Relaxed structures from a DFT study of the reaction O-Al(NMe2)2* + H2O → O-Al(NMe2)(OH)* + HNMe2 (co-reactant's ligand exchange; following O-H* + Al(NMe2)3 → O-Al(NMe2)2* + HNMe2; the grafted Al is bonded to one O and one OH of the surface) on hydroxylated α-Al2O3(0001), with 15.3 bridging OH per nm²

They can include metastable forms, forms that only their symmetry keeps from distorting, and reference structures, such as a clean host or a free molecule. Many lattices were held, and may come from another functional. Learned potentials proposed many of the starting structures, and made any amorphous part.

A slab (50 Al, 4 C, 34 H, 2 N and 85 O atoms), relaxed in r2SCAN+rVV10 with the first 35 atoms held:
175
Lattice="12.5758 0 0 -6.2879 10.891 0 0 0 25" pbc="T T F"
Al 0.001 0 6
Al 8.085 1.556 6
Al 3.594 3.112 6
Al -0.897 4.668 6
Al 7.187 6.224 6
Al 2.696 7.78 6
Al -1.796 9.335 6
O 11.002 0.59 6.137
O 1.299 1.069 6.137
O 3.871 1.453 6.137
O 6.511 2.146 6.137
O 9.383 2.625 6.137
O -0.621 3.009 6.137
O 2.019 3.702 6.137
O 4.892 4.181 6.137
O 7.464 4.565 6.137
O -2.472 5.258 6.137
O 0.401 5.737 6.137
O 2.972 6.121 6.137
O 5.612 6.814 6.137
O -4.091 7.293 6.137
O -1.519 7.677 6.137
O 1.121 8.369 6.137
O 3.994 8.848 6.137
O 6.565 9.233 6.137
O -3.37 9.925 6.137
O -0.498 10.404 6.137
O 2.074 10.789 6.137
Al 5.391 1.038 7.002
Al 0.899 2.594 7.002
Al 8.984 4.149 7.002
Al 4.492 5.705 7.002
Al 0.001 7.261 7.002
Al -4.491 8.817 7.002
Al 3.594 10.373 7.002
Al 2.696 0.516 7.278
Al 10.78 2.075 7.28
Al 6.291 3.631 7.278
Al 1.795 5.187 7.277
Al -2.694 6.743 7.279
Al 5.391 8.299 7.279
Al 0.899 9.855 7.277
O 4.278 0.068 8.274
O 6.789 0.559 8.276
O 9.6 0.932 8.277
O -0.215 1.624 8.277
O 2.296 2.119 8.277
O 5.111 2.492 8.277
O 7.871 3.178 8.279
O 10.382 3.669 8.281
O 0.615 4.044 8.283
O 3.382 4.733 8.277
O 5.888 5.223 8.282
O 8.702 5.596 8.279
O -1.117 6.29 8.277
O 1.398 6.78 8.276
O 4.208 7.153 8.278
O 6.969 7.843 8.278
O -3.094 8.337 8.274
O -0.287 8.712 8.274
O 2.482 9.404 8.273
O 4.992 9.894 8.276
O -4.774 10.266 8.272
Al 0.005 -0.001 9.147
Al 3.598 3.111 9.132
Al 2.694 7.783 9.144
Al 8.089 1.555 9.15
Al -0.907 4.667 9.161
Al 7.191 6.221 9.154
Al -1.802 9.337 9.152
Al 5.395 1.031 9.605
Al 0.902 2.593 9.609
Al 8.985 4.152 9.615
Al 4.495 5.705 9.606
Al -0.011 7.275 9.598
Al -4.492 8.812 9.609
Al 3.593 10.371 9.607
O 1.111 0.955 10.448
O 3.867 1.673 10.437
O 0.19 5.631 10.444
O 1.313 8.268 10.435
O -3.185 9.815 10.45
O 8.364 0.121 10.46
O 11.185 0.474 10.462
O 6.701 2.032 10.462
O 9.201 2.519 10.466
O -0.608 3.23 10.473
O 2.218 3.622 10.467
O 4.699 4.08 10.49
O 7.458 4.782 10.464
O -2.281 5.132 10.486
O 2.978 6.327 10.461
O 5.796 6.694 10.468
O 8.293 7.174 10.453
O -1.525 7.895 10.462
O 3.812 8.736 10.458
O 6.565 9.452 10.459
O -0.683 10.294 10.459
Al 1.74 5.222 11.315
Al 2.693 0.504 11.396
Al 10.781 2.072 11.382
Al 6.303 3.625 11.393
Al -2.704 6.73 11.394
Al 5.397 8.289 11.386
Al 0.901 9.847 11.381
Al 12.554 0.01 11.711
Al 8.068 1.57 11.719
Al 3.602 3.079 11.675
Al 7.165 6.236 11.725
Al 2.685 7.8 11.711
Al -1.822 9.342 11.72
Al -0.862 4.66 11.761
O 2.437 2.004 12.516
O 5.131 2.634 12.54
O 1.552 6.673 12.498
O 6.946 0.436 12.608
O 9.611 1.104 12.569
O -0.414 1.544 12.603
H 0.346 2.152 12.564
O 7.67 3.094 12.627
O -2.014 3.554 12.631
O 6.032 5.101 12.623
O 8.699 5.767 12.575
O -1.285 6.218 12.622
H -0.544 6.855 12.589
O 4.22 7.308 12.566
O 6.764 7.763 12.617
O -2.97 8.222 12.556
H 7.529 8.368 12.631
O -0.273 8.87 12.558
O 2.278 9.316 12.619
O 5.144 9.772 12.608
H 3.029 9.935 12.647
O -4.776 10.443 12.573
O -2.228 10.859 12.616
H 4.799 0.598 12.66
H 8.418 3.717 12.656
O 0.672 4.275 12.662
O 3.2 4.565 12.785
H 3.927 5.226 12.837
H 7.347 0.138 13.429
H 6.454 4.811 13.438
H 5.563 9.485 13.425
H 9.76 1.38 13.474
H 2.488 1.98 13.509
H 5.305 2.774 13.47
H -1.614 3.249 13.45
H 8.826 6.013 13.5
H 1.563 6.533 13.485
H 4.339 7.638 13.459
H -2.827 8.03 13.492
H -0.135 9.132 13.47
H -4.583 10.725 13.469
Al 1.814 4.284 13.974
H -1.906 6.404 14.163
H 0.227 1.833 14.87
O -2.554 6.697 14.862
N 2.1 2.779 15.018
N 1.766 5.802 15.031
H 3.825 6.23 14.994
H 3.999 3.542 15.533
H -0.236 5.38 15.488
C 1.026 1.993 15.601
C 2.938 6.432 15.605
H -2.115 6.621 15.711
H 2.821 7.528 15.67
H 1.39 1 15.916
C 0.62 5.923 15.908
C 3.195 2.93 15.962
H 0.313 6.975 16.043
H 3.63 1.953 16.227
H 0.59 2.464 16.5
H 3.156 6.07 16.624
H 2.888 3.417 16.904
H 0.81 5.512 16.916

A slab (50 Al, 4 C, 34 H, 2 N and 85 O atoms), relaxed in r2SCAN+rVV10 with the first 35 atoms held:
175
Lattice="12.5758 0 0 -6.2879 10.891 0 0 0 25" pbc="T T F"
Al 0.001 0 6
Al 8.085 1.556 6
Al 3.594 3.112 6
Al -0.897 4.668 6
Al 7.187 6.224 6
Al 2.696 7.78 6
Al -1.796 9.335 6
O 11.002 0.59 6.137
O 1.299 1.069 6.137
O 3.871 1.453 6.137
O 6.511 2.146 6.137
O 9.383 2.625 6.137
O -0.621 3.009 6.137
O 2.019 3.702 6.137
O 4.892 4.181 6.137
O 7.464 4.565 6.137
O -2.472 5.258 6.137
O 0.401 5.737 6.137
O 2.972 6.121 6.137
O 5.612 6.814 6.137
O -4.091 7.293 6.137
O -1.519 7.677 6.137
O 1.121 8.369 6.137
O 3.994 8.848 6.137
O 6.565 9.233 6.137
O -3.37 9.925 6.137
O -0.498 10.404 6.137
O 2.074 10.789 6.137
Al 5.391 1.038 7.002
Al 0.899 2.594 7.002
Al 8.984 4.149 7.002
Al 4.492 5.705 7.002
Al 0.001 7.261 7.002
Al -4.491 8.817 7.002
Al 3.594 10.373 7.002
Al 2.695 0.518 7.277
Al 10.78 2.075 7.28
Al 6.292 3.631 7.278
Al 1.795 5.187 7.278
Al -2.693 6.742 7.278
Al 5.39 8.298 7.278
Al 0.9 9.855 7.277
O 4.277 0.07 8.279
O 6.789 0.56 8.277
O 9.6 0.93 8.275
O -0.213 1.622 8.276
O 2.297 2.12 8.281
O 5.11 2.492 8.282
O 7.869 3.177 8.278
O 10.38 3.669 8.275
O 0.618 4.043 8.285
O 3.38 4.731 8.281
O 5.887 5.223 8.284
O 8.699 5.598 8.275
O -1.117 6.292 8.272
O 1.399 6.78 8.273
O 4.209 7.152 8.278
O 6.97 7.844 8.279
O -3.095 8.339 8.274
O -0.285 8.714 8.271
O 2.483 9.403 8.274
O 4.992 9.892 8.274
O -4.774 10.268 8.275
Al 12.575 -0.001 9.144
Al 3.596 3.112 9.138
Al 2.694 7.78 9.146
Al -1.797 9.335 9.147
Al 8.093 1.555 9.152
Al -0.911 4.668 9.164
Al 7.193 6.221 9.153
Al 5.4 1.035 9.603
Al 0.892 2.601 9.61
Al 8.986 4.147 9.612
Al 4.495 5.708 9.609
Al -0.009 7.271 9.597
Al -4.494 8.812 9.605
Al 3.594 10.369 9.609
O 0.182 5.629 10.432
O 1.313 8.268 10.431
O 8.364 0.117 10.461
O 11.188 0.474 10.458
O 1.121 0.969 10.454
O 3.871 1.679 10.453
O 6.699 2.032 10.464
O 9.195 2.512 10.46
O -0.62 3.228 10.464
O 2.22 3.605 10.494
O 4.702 4.085 10.496
O 7.464 4.788 10.462
O -2.287 5.137 10.463
O 2.976 6.318 10.459
O 5.801 6.698 10.469
O 8.3 7.184 10.461
O -1.522 7.904 10.454
O 3.812 8.732 10.46
O 6.565 9.456 10.455
O -3.183 9.812 10.454
O -0.684 10.298 10.461
Al 1.718 5.219 11.322
Al 2.694 0.511 11.357
Al 10.773 2.076 11.401
Al 6.316 3.628 11.39
Al -2.684 6.725 11.378
Al 5.396 8.292 11.39
Al 0.905 9.843 11.379
Al 12.556 0.016 11.706
Al 8.072 1.565 11.724
Al 3.616 3.108 11.691
Al 7.167 6.241 11.724
Al 2.682 7.789 11.713
Al -1.819 9.351 11.714
Al -0.889 4.655 11.772
O 1.542 6.666 12.485
O -4.753 10.447 12.537
O 6.941 0.434 12.605
H 4.838 0.59 12.624
O 9.607 1.094 12.579
O -0.42 1.538 12.59
O 2.478 2.033 12.633
H 0.287 2.204 12.585
O 5.141 2.638 12.553
O 7.678 3.094 12.623
O -2.046 3.545 12.598
H 8.453 3.686 12.642
O 0.662 4.254 12.625
O 6.048 5.1 12.626
O 8.708 5.769 12.566
O -1.316 6.212 12.609
H -0.552 6.818 12.613
O 4.22 7.301 12.567
O 6.77 7.765 12.623
O -2.941 8.22 12.603
H 7.532 8.371 12.637
O -0.278 8.88 12.558
O 2.274 9.31 12.619
O 5.15 9.774 12.603
O -2.223 10.888 12.609
H 3.019 9.937 12.652
O 3.175 4.536 12.836
H 3.86 5.236 12.907
H 7.34 0.147 13.432
H 2.918 1.637 13.395
H 6.49 4.802 13.427
H -2.533 7.929 13.423
H 5.535 9.499 13.44
H 9.798 1.386 13.474
H 5.334 2.844 13.468
H -1.783 3.347 13.517
H 8.877 6.036 13.47
H 1.611 6.455 13.471
H 4.339 7.603 13.47
H -0.102 9.125 13.467
H -4.556 10.643 13.454
Al 1.73 4.185 13.997
H 0.759 1.201 14.405
N 1.735 5.799 14.941
H -0.356 5.852 15.054
H 3.823 6.03 15.084
H 2.297 0.928 15.3
C 1.337 1.482 15.283
N 1.52 2.925 15.34
O -1.332 3.079 15.275
H -0.339 3.113 15.324
H 2.892 7.518 15.375
C 2.901 6.424 15.528
C 0.517 6.23 15.598
H 0.439 7.331 15.61
H -1.63 3.794 15.846
H 0.775 1.138 16.164
H 2.973 6.263 16.619
C 1.988 3.268 16.681
H 0.452 5.896 16.65
H 2.148 4.34 16.78
H 2.935 2.758 16.926
H 1.257 2.958 17.444

A slab (50 Al, 4 C, 34 H, 2 N and 85 O atoms), relaxed in r2SCAN+rVV10 with the first 35 atoms held:
175
Lattice="12.5758 0 0 -6.2879 10.891 0 0 0 25" pbc="T T F"
Al 0.001 0 6
Al 8.085 1.556 6
Al 3.594 3.112 6
Al -0.897 4.668 6
Al 7.187 6.224 6
Al 2.696 7.78 6
Al -1.796 9.335 6
O 11.002 0.59 6.137
O 1.299 1.069 6.137
O 3.871 1.453 6.137
O 6.511 2.146 6.137
O 9.383 2.625 6.137
O -0.621 3.009 6.137
O 2.019 3.702 6.137
O 4.892 4.181 6.137
O 7.464 4.565 6.137
O -2.472 5.258 6.137
O 0.401 5.737 6.137
O 2.972 6.121 6.137
O 5.612 6.814 6.137
O -4.091 7.293 6.137
O -1.519 7.677 6.137
O 1.121 8.369 6.137
O 3.994 8.848 6.137
O 6.565 9.233 6.137
O -3.37 9.925 6.137
O -0.498 10.404 6.137
O 2.074 10.789 6.137
Al 5.391 1.038 7.002
Al 0.899 2.594 7.002
Al 8.984 4.149 7.002
Al 4.492 5.705 7.002
Al 0.001 7.261 7.002
Al -4.491 8.817 7.002
Al 3.594 10.373 7.002
Al 2.695 0.518 7.279
Al 10.78 2.075 7.28
Al 6.291 3.63 7.279
Al 1.796 5.185 7.276
Al -2.695 6.742 7.277
Al 5.392 8.3 7.279
Al 0.899 9.857 7.277
O 4.28 0.067 8.277
O 6.788 0.556 8.279
O 9.598 0.931 8.278
O -0.215 1.627 8.278
O 2.297 2.119 8.274
O 5.112 2.489 8.278
O 7.87 3.176 8.281
O 10.38 3.667 8.278
O 0.613 4.049 8.281
O 3.383 4.734 8.277
O 5.889 5.224 8.28
O 8.7 5.597 8.277
O -1.116 6.291 8.274
O 1.4 6.782 8.276
O 4.209 7.152 8.277
O 6.97 7.846 8.276
O -3.095 8.338 8.273
O -0.285 8.712 8.278
O 2.48 9.402 8.278
O 4.993 9.896 8.276
O -4.774 10.267 8.271
Al 3.6 3.107 9.139
Al 7.19 6.223 9.149
Al 2.697 7.782 9.139
Al -1.805 9.337 9.15
Al 0.007 0.004 9.15
Al 8.087 1.552 9.156
Al -0.91 4.666 9.159
Al 5.392 1.028 9.614
Al 0.902 2.591 9.61
Al 8.98 4.144 9.612
Al 4.501 5.7 9.602
Al -0.014 7.281 9.589
Al -4.49 8.823 9.607
Al 3.598 10.376 9.608
O 1.112 0.957 10.448
O 3.868 1.674 10.446
O 2.217 3.625 10.444
O 0.193 5.657 10.448
O 8.366 0.114 10.464
O 11.188 0.481 10.462
O 6.702 2.026 10.466
O 9.2 2.516 10.469
O -0.603 3.246 10.475
O 4.699 4.079 10.486
O 7.458 4.783 10.464
O -2.286 5.131 10.468
O 2.979 6.328 10.464
O 5.8 6.698 10.459
O 8.288 7.18 10.45
O -1.537 7.89 10.451
O 1.317 8.245 10.463
O 3.823 8.734 10.451
O 6.571 9.459 10.459
O -3.185 9.819 10.457
O -0.674 10.279 10.466
Al 1.746 5.199 11.285
Al 2.695 0.522 11.431
Al 10.786 2.084 11.389
Al 6.299 3.62 11.397
Al -2.73 6.718 11.365
Al 5.419 8.303 11.383
Al 0.913 9.839 11.393
Al -0.015 0.026 11.715
Al 8.067 1.56 11.729
Al 3.587 3.092 11.696
Al 7.149 6.235 11.721
Al 2.739 7.794 11.699
Al -1.818 9.345 11.707
Al -0.863 4.687 11.762
O 2.446 2.013 12.523
O 5.127 2.65 12.542
H -0.78 7.013 12.51
O 4.265 7.301 12.54
O -0.265 8.795 12.549
O 6.939 0.413 12.6
O 9.615 1.107 12.57
O -0.413 1.558 12.601
H 0.347 2.167 12.59
O 7.666 3.086 12.629
O -2.012 3.572 12.626
O 6.028 5.103 12.615
O 8.685 5.755 12.564
O -1.359 6.236 12.598
O 1.69 6.632 12.639
O 6.779 7.768 12.614
O -2.969 8.223 12.568
H 7.541 8.376 12.638
O 2.289 9.297 12.607
O 5.143 9.78 12.596
O -4.776 10.45 12.586
O -2.212 10.843 12.619
H 4.804 0.591 12.681
H 8.421 3.701 12.659
O 0.673 4.373 12.656
O 3.195 4.645 12.723
H 3.947 5.28 12.732
H 3.033 9.923 12.66
H 0.872 7.089 12.872
H 6.426 4.807 13.44
H 5.529 9.506 13.434
H 7.264 0.127 13.458
H 9.771 1.354 13.482
H 2.276 2.302 13.495
H 5.279 2.767 13.48
H -1.617 3.276 13.452
H 8.848 6.032 13.467
H 4.402 7.526 13.462
H -2.715 8.062 13.481
H -0.205 8.866 13.513
H -4.592 10.787 13.466
Al 1.794 4.752 13.975
H -1.075 6.798 14.421
H 2.541 7.744 14.5
N 2.039 3.086 14.84
H 0.041 2.441 14.935
O -0.598 7.391 15.024
H 4.046 3.617 15.199
H 0.23 6.864 15.194
H 1.219 1.196 15.352
H 3.699 1.883 15.394
C 0.997 2.276 15.438
N 1.8 5.968 15.378
C 2.521 7.231 15.46
C 3.294 2.898 15.55
H 3.558 7.095 15.821
H 2.034 7.912 16.175
H 0.863 2.474 16.515
H 3.194 3.045 16.637
H 1.062 4.523 16.735
C 1.613 5.464 16.734
H 2.569 5.297 17.257
H 1.039 6.184 17.337

A slab (50 Al, 4 C, 34 H, 2 N and 85 O atoms), relaxed in r2SCAN+rVV10 with the first 35 atoms held:
175
Lattice="12.5758 0 0 -6.2879 10.891 0 0 0 25" pbc="T T F"
Al 0.001 0 6
Al 8.085 1.556 6
Al 3.594 3.112 6
Al -0.897 4.668 6
Al 7.187 6.224 6
Al 2.696 7.78 6
Al -1.796 9.335 6
O 11.002 0.59 6.137
O 1.299 1.069 6.137
O 3.871 1.453 6.137
O 6.511 2.146 6.137
O 9.383 2.625 6.137
O -0.621 3.009 6.137
O 2.019 3.702 6.137
O 4.892 4.181 6.137
O 7.464 4.565 6.137
O -2.472 5.258 6.137
O 0.401 5.737 6.137
O 2.972 6.121 6.137
O 5.612 6.814 6.137
O -4.091 7.293 6.137
O -1.519 7.677 6.137
O 1.121 8.369 6.137
O 3.994 8.848 6.137
O 6.565 9.233 6.137
O -3.37 9.925 6.137
O -0.498 10.404 6.137
O 2.074 10.788 6.137
Al 5.39 1.038 7.002
Al 0.899 2.594 7.002
Al 8.984 4.149 7.002
Al 4.492 5.705 7.002
Al 0.001 7.261 7.002
Al -4.49 8.817 7.002
Al 3.594 10.373 7.002
Al 2.695 0.517 7.279
Al 10.781 2.075 7.279
Al 6.29 3.631 7.278
Al 1.795 5.186 7.277
Al -2.694 6.742 7.28
Al 5.391 8.299 7.279
Al 0.899 9.855 7.276
O 4.277 0.068 8.277
O 6.788 0.561 8.277
O 9.6 0.932 8.276
O -0.215 1.623 8.277
O 2.296 2.119 8.278
O 5.111 2.492 8.28
O 7.869 3.178 8.281
O 10.38 3.668 8.279
O 0.615 4.044 8.281
O 3.381 4.733 8.275
O 5.889 5.223 8.283
O 8.699 5.596 8.281
O -1.118 6.29 8.276
O 1.398 6.78 8.274
O 4.209 7.154 8.276
O 6.971 7.843 8.279
O -3.094 8.337 8.276
O -0.287 8.713 8.272
O 2.484 9.404 8.273
O 4.993 9.893 8.276
O -4.773 10.265 8.274
Al 0.007 -0.001 9.148
Al 8.089 1.555 9.145
Al 3.596 3.113 9.138
Al 2.695 7.781 9.142
Al -0.907 4.666 9.161
Al 7.189 6.223 9.157
Al -1.8 9.337 9.15
Al 5.393 1.036 9.608
Al 0.902 2.593 9.612
Al 8.982 4.151 9.612
Al 4.495 5.705 9.606
Al -0.01 7.275 9.597
Al -4.492 8.811 9.611
Al 3.597 10.369 9.604
O 1.111 0.953 10.449
O 3.866 1.673 10.443
O 0.187 5.631 10.437
O 1.314 8.272 10.43
O 8.364 0.119 10.456
O 11.187 0.472 10.46
O 6.701 2.035 10.473
O 9.201 2.517 10.466
O -0.609 3.231 10.472
O 2.215 3.624 10.467
O 4.692 4.079 10.487
O 7.458 4.779 10.472
O -2.285 5.129 10.476
O 2.978 6.327 10.456
O 5.8 6.699 10.463
O 8.299 7.176 10.465
O -1.521 7.901 10.457
O 3.813 8.735 10.46
O 6.565 9.449 10.463
O -3.187 9.81 10.463
O -0.682 10.298 10.458
Al 1.734 5.223 11.314
Al 2.693 0.507 11.405
Al 10.79 2.072 11.376
Al 6.286 3.631 11.401
Al -2.687 6.725 11.386
Al 5.396 8.286 11.389
Al 0.9 9.845 11.376
Al 12.556 0.007 11.712
Al 8.079 1.557 11.706
Al 3.597 3.081 11.687
Al 7.164 6.234 11.73
Al 2.684 7.799 11.706
Al -1.819 9.35 11.717
Al -0.873 4.672 11.767
O 2.434 2.001 12.52
O 1.544 6.68 12.486
O 6.957 0.443 12.614
O 9.62 1.092 12.558
O -0.412 1.541 12.601
H 0.35 2.148 12.566
O 5.128 2.65 12.557
O 7.711 3.095 12.628
O -2.021 3.545 12.625
H 8.456 3.729 12.61
O 6.018 5.111 12.592
O 8.707 5.751 12.568
O -1.319 6.215 12.613
H -0.565 6.833 12.622
O 4.214 7.306 12.569
O 6.766 7.759 12.628
O -2.946 8.212 12.597
O -0.272 8.88 12.561
O 2.277 9.317 12.616
O 5.144 9.769 12.609
H 3.033 9.932 12.638
O -4.775 10.435 12.576
O -2.227 10.86 12.618
H 4.789 0.611 12.676
O 0.659 4.283 12.659
H 7.524 8.371 12.652
O 3.181 4.569 12.794
H 3.902 5.238 12.836
H 7.369 0.123 13.422
H -1.61 3.248 13.442
H -2.562 7.937 13.434
H 5.556 9.48 13.429
H 9.796 1.342 13.465
H 2.431 2.001 13.519
H 5.261 2.824 13.496
H 6.236 4.905 13.509
H 8.861 6.003 13.479
H 1.62 6.532 13.474
H 4.331 7.613 13.47
H -0.123 9.155 13.466
H -4.579 10.725 13.469
Al 1.779 4.317 13.986
H 7.121 3.226 14.158
H 0.099 1.994 14.892
O 6.513 3.521 14.893
N 2.045 2.789 15.004
N 1.727 5.857 15.003
H -0.37 5.935 15.074
H 3.817 6.018 15.2
H 4.011 3.386 15.498
C 0.907 2.123 15.618
C 0.499 6.304 15.631
H 0.435 7.407 15.638
H 2.918 7.486 15.641
H 6.901 3.245 15.727
C 2.898 6.382 15.675
C 3.149 2.88 15.948
H 1.187 1.118 15.975
H 3.486 1.878 16.256
H 0.514 2.667 16.496
H 0.41 5.973 16.68
H 2.946 6.093 16.739
H 2.88 3.431 16.867

A slab (50 Al, 2 C, 27 H, 1 N and 85 O atoms), relaxed in r2SCAN+rVV10 with the first 35 atoms held:
165
Lattice="12.5758 0 0 -6.2879 10.891 0 0 0 25" pbc="T T F"
Al 0.001 0 6
Al 8.085 1.556 6
Al 3.594 3.112 6
Al -0.897 4.668 6
Al 7.187 6.224 6
Al 2.696 7.78 6
Al -1.796 9.335 6
O 11.002 0.59 6.137
O 1.299 1.069 6.137
O 3.871 1.453 6.137
O 6.511 2.146 6.137
O 9.383 2.625 6.137
O -0.621 3.009 6.137
O 2.019 3.702 6.137
O 4.892 4.181 6.137
O 7.464 4.565 6.137
O -2.472 5.258 6.137
O 0.401 5.737 6.137
O 2.972 6.121 6.137
O 5.612 6.814 6.137
O -4.091 7.293 6.137
O -1.519 7.677 6.137
O 1.121 8.369 6.137
O 3.994 8.848 6.137
O 6.565 9.233 6.137
O -3.37 9.925 6.137
O -0.498 10.404 6.137
O 2.074 10.789 6.137
Al 5.391 1.038 7.002
Al 0.899 2.594 7.002
Al 8.984 4.149 7.002
Al 4.492 5.705 7.002
Al 0.001 7.261 7.002
Al -4.491 8.817 7.002
Al 3.594 10.373 7.002
Al 2.695 0.517 7.278
Al 10.781 2.075 7.28
Al 6.291 3.631 7.278
Al 1.795 5.187 7.277
Al -2.693 6.742 7.279
Al 5.391 8.299 7.279
Al 0.899 9.855 7.276
O 4.276 0.069 8.277
O 6.788 0.56 8.276
O 9.6 0.932 8.277
O -0.215 1.623 8.278
O 2.296 2.118 8.278
O 5.11 2.492 8.278
O 7.87 3.177 8.28
O 10.381 3.668 8.278
O 0.616 4.043 8.282
O 3.381 4.733 8.277
O 5.888 5.224 8.283
O 8.7 5.597 8.278
O -1.117 6.291 8.274
O 1.399 6.781 8.273
O 4.21 7.154 8.278
O 6.97 7.843 8.28
O -3.095 8.338 8.275
O -0.286 8.714 8.271
O 2.484 9.403 8.273
O 4.993 9.893 8.276
O -4.774 10.266 8.275
Al 0.003 -0.001 9.15
Al 3.595 3.112 9.133
Al 2.695 7.781 9.143
Al -1.799 9.336 9.148
Al 8.09 1.554 9.151
Al -0.907 4.667 9.161
Al 7.192 6.221 9.154
Al 5.394 1.035 9.605
Al 0.897 2.595 9.612
Al 8.985 4.148 9.613
Al 4.495 5.707 9.606
Al -0.009 7.275 9.597
Al -4.494 8.813 9.609
Al 3.594 10.371 9.607
O 3.866 1.676 10.443
O 0.188 5.632 10.434
O 1.313 8.271 10.431
O 8.362 0.12 10.458
O 11.187 0.474 10.463
O 1.112 0.96 10.455
O 6.698 2.034 10.464
O 9.199 2.517 10.466
O -0.613 3.229 10.47
O 2.217 3.616 10.472
O 4.7 4.083 10.489
O 7.462 4.785 10.465
O -2.284 5.13 10.473
O 2.977 6.327 10.456
O 5.799 6.696 10.47
O 8.3 7.18 10.462
O -1.523 7.903 10.454
O 3.813 8.734 10.461
O 6.565 9.452 10.463
O -3.188 9.812 10.46
O -0.685 10.298 10.457
Al 1.733 5.224 11.316
Al 2.691 0.509 11.388
Al 10.784 2.072 11.386
Al 6.305 3.627 11.394
Al -2.685 6.726 11.381
Al 5.396 8.288 11.391
Al 0.901 9.847 11.377
Al 12.552 0.011 11.717
Al 8.068 1.569 11.719
Al 3.603 3.095 11.677
Al 7.168 6.239 11.725
Al 2.683 7.801 11.709
Al -1.821 9.352 11.715
Al -0.874 4.668 11.765
O 2.439 2.019 12.547
O 5.125 2.644 12.549
O 1.543 6.681 12.494
O 6.942 0.437 12.603
O 9.608 1.095 12.564
O -0.426 1.531 12.619
H 0.33 2.143 12.634
O 7.671 3.093 12.627
O -2.021 3.546 12.626
O 0.663 4.277 12.639
O 6.04 5.103 12.621
O 8.709 5.759 12.567
O -1.317 6.216 12.608
H -0.561 6.832 12.616
O 4.215 7.297 12.57
O 6.768 7.761 12.626
O -2.945 8.216 12.597
H 7.525 8.373 12.649
O -0.277 8.88 12.558
O 2.275 9.318 12.617
O 5.14 9.765 12.605
H 3.024 9.94 12.642
O -4.771 10.446 12.57
O -2.229 10.873 12.611
H 4.806 0.604 12.651
H 8.428 3.706 12.652
O 3.176 4.581 12.767
H 3.886 5.259 12.83
H 7.336 0.143 13.429
H -1.616 3.246 13.446
H 6.457 4.805 13.435
H -2.553 7.939 13.43
H 5.533 9.489 13.438
H 9.777 1.353 13.47
H 2.615 1.834 13.481
H 5.279 2.816 13.478
H 8.878 6.027 13.471
H 1.626 6.516 13.477
H 4.338 7.597 13.473
H -0.113 9.139 13.465
H -4.602 10.715 13.475
Al 1.783 4.271 13.963
O 2.07 2.859 14.947
N 1.696 5.79 15.007
H -0.396 5.944 14.985
H 3.777 5.876 15.298
C 0.455 6.251 15.601
H 0.432 7.353 15.668
C 2.85 6.228 15.765
H 2.903 7.33 15.819
H 2.085 2.982 15.897
H 0.303 5.87 16.626
H 2.848 5.862 16.807
